Calculated properties

crystal	case	method	remark	harmonic normal-mode frequency [cm-1]
hydroxylated (-111)-oriented monoclinic HfO2 surface with 2.3 × 10¹⁴ terminal and 2.3 × 10¹⁴ bridging OH per cm²	band of the symmetric C-H stretch of CH2 bonded to C and Ga (one mode per cell) at the reacting site after the step O-H* + GaEt3 → O-GaEt2* + C2H6, supercell cross-section 1.3 nm²	DFT (PBEsol)	such values missed their lab check in r2SCAN+rVV10; the product may have lower forms	2942